Simulation summary

Compound, System, Theory, Electron affinity (EA) [eV], expt.
wurtzite InN (11-20), 10.6 Å film, HSE06 hybrid DFT, 4.7, InN (P63mc): electron affinity 5.8 eV